DFT results

Zr2TiN3 (space group P-3m1) by r²SCAN → density of states N(E) averaged over approximately EF ± 0.4 eV 0.336 states/eV per atom
Mg5Al3 (space group C2) by LDA → density of states N(E) averaged over approximately EF ± 0.4 eV 0.426 states/eV per atom
Si3CGe2 (space group Cm), As(C) (site 2 of 2), 1 in 6 by rev-vdW-DF2 → density of states N(E) averaged over approximately EF ± 0.4 eV 0.099 states/eV per atom
MoCr3B4 (space group Amm2), neutral V(Cr) (site 1 of 2), 24-atom cell by LDA → density of states N(E) averaged over approximately EF ± 0.4 eV 0.574 states/eV per atom
Zr5CuSn3 (space group P63/mcm) by LDA → density of states N(E) averaged over approximately EF ± 0.4 eV 0.789 states/eV per atom
Cu3Au-type Pt3Pb, Sb(Pb), 1 in 8 by PW91 → density of states N(E) averaged over approximately EF ± 0.4 eV 0.358 states/eV per atom
Pt3PdGeSi3 (space group Pm), neutral V(Si) (next to 2 Pd, 4 Pt and 2 Si), 32-atom cell by GGA-PBEsol → density of states N(E) averaged over approximately EF ± 0.4 eV 0.241 states/eV per atom
GeSi5C5Sn (space group P3m1), neutral Ge(C) (site 2 of 5), 36-atom cell by GGA-PBEsol → density of states N(E) averaged over approximately EF ± 0.4 eV 0.155 states/eV per atom
TaFe2 (space group Fd-3m), Nb(Ta), 1 in 8 by r²SCAN → density of states N(E) averaged over approximately EF ± 0.4 eV 0.959 states/eV per atom, spin polarisation of the electronic states near the Fermi level 13.78 %, cell spin magnetic moment 30.77 μB, maximum site-projected spin moment 2.156 μB
face-centered cubic Al by LDA → density of states N(E) averaged over approximately EF ± 0.4 eV 0.415 states/eV per atom
Pb2TiNbO6 (space group P4/mmm) by GGA-PBE (remark: doubtful: the average over energy may be far from the value at the Fermi level itself, and can even change the other way) → density of states N(E) averaged over approximately EF ± 0.4 eV 0.242 states/eV per atom
NaSn5 (space group P-42_1m), Sb(Sn) (9-fold site), 1 in 20 by GGA-PBEsol → density of states N(E) averaged over approximately EF ± 0.4 eV 0.260 states/eV per atom
Hf3ZrMo2N6 (space group R3), Nb(Zr), 1 in 4 by r²SCAN → density of states N(E) averaged over approximately EF ± 0.4 eV 0.392 states/eV per atom
CsOs2O6 (space group I41/amd), H substituting for O, 1 in 24 by PBE+rVV10L → density of states N(E) averaged over approximately EF ± 0.4 eV 0.561 states/eV per atom
Pt5Pd3 (space group P2/m), In(Pd) (next to 6 Pd and 6 Pt), 8.33% In by LDA (remark: doubtful) → density of states N(E) averaged over approximately EF ± 0.4 eV 1.371 states/eV per atom
AlWCN (space group P3m1) by r²SCAN → density of states N(E) averaged over approximately EF ± 0.4 eV 0.288 states/eV per atom
Hf2ZrTiN4 (space group Cmmm), O substituting for N (next to 4 Hf, 1 Ti and 1 Zr), 25% O by r²SCAN → density of states N(E) averaged over approximately EF ± 0.4 eV 0.357 states/eV per atom
MoRuN2 (space group P6_3/mmc) by r²SCAN → density of states N(E) averaged over approximately EF ± 0.4 eV 0.729 states/eV per atom
NiSb2 (space group Pnnm), neutral Sb interstitial, 24-atom cell by MS2 → density of states N(E) averaged over approximately EF ± 0.4 eV 0.463 states/eV per atom
NbSi4C5 (space group Cm) by GGA-PBE → density of states N(E) averaged over approximately EF ± 0.4 eV 0.222 states/eV per atom
Zr3TiC4 (space group Pm-3m), neutral V(Ti), 32-atom cell by r²SCAN → density of states N(E) averaged over approximately EF ± 0.4 eV 0.283 states/eV per atom
Zr2InC MAX phase (space group P63/mmc) by LDA → density of states N(E) averaged over approximately EF ± 0.4 eV 0.344 states/eV per atom
Hf2ZrNb2S10 (space group Cm) by PBE+D3(BJ) → density of states N(E) averaged over approximately EF ± 0.4 eV 0.300 states/eV per atom
NbSiC2 (space group R3m), P(C) (3-fold site), 1 in 14 by GGA-PBE → density of states N(E) averaged over approximately EF ± 0.4 eV 0.387 states/eV per atom